Simulation summary

ordered In0.5Ga0.5P (P-4m2, no. 115), bands: hse06, direction: fastest, kelvin: 600, field: 100, length: 50
functional: ensemble Monte Carlo (on r2SCAN's valleys corrected by HSE06)
maximum electron drift velocity (T = 600 K): 0.86 10⁷ cm/s
field E at which electron vd reaches 90% of v_max at 600 K: 9.8 kV/cm
percentage fall in electron velocity from its maximum on doubling the field at 600 K: 16 %
v_drift (electrons, F = 100 kV/cm, T = 600 K): 0.67 10⁷ cm/s
average carrier energy for electrons at 600 K under a 100 kV/cm applied field: 0.492 eV
mean electron velocity over the first 50 nm of travel (E = 100 kV/cm, T = 600 K): 1.71 10⁷ cm/s

NiAs-type MgS (P63/mmc), bands: hse06, direction: fastest, kelvin: 600, field: 100, length: 50
functional: ensemble Monte Carlo (on r2SCAN's valleys corrected by HSE06)
remark: with couplings borrowed from higher states
maximum electron drift velocity (T = 600 K): 0.98 10⁷ cm/s
field E at which electron vd reaches 90% of v_max at 600 K: 340 kV/cm
percentage fall in electron velocity from its maximum on doubling the field at 600 K: 20 %
v_drift (electrons, F = 100 kV/cm, T = 600 K): 0.34 10⁷ cm/s
average carrier energy for electrons at 600 K under a 100 kV/cm applied field: 0.118 eV
mean electron velocity over the first 50 nm of travel (E = 100 kV/cm, T = 600 K): 0.33 10⁷ cm/s

chalcopyrite cadmium germanium phosphide (I-42d, no. 122), bands: hse06, direction: fastest, kelvin: 600, field: 100, length: 50
functional: ensemble Monte Carlo (on r2SCAN's valleys corrected by HSE06)
maximum electron drift velocity (T = 600 K): 0.73 10⁷ cm/s
field E at which electron vd reaches 90% of v_max at 600 K: 6.8 kV/cm
threshold field Eth for peak electron velocity at 600 K: 10 kV/cm
percentage fall in electron velocity from its maximum on doubling the field at 600 K: 23 %
v_drift (electrons, F = 100 kV/cm, T = 600 K): 0.38 10⁷ cm/s
average carrier energy for electrons at 600 K under a 100 kV/cm applied field: 0.420 eV